The neutral Vac_Ge defect in V7Ge in I4/mmm (32-atom simulation cell) was studied in HSE06, where its density of states N(E) averaged over approximately EF ± 0.4 eV equals 0.855 states/eV per atom.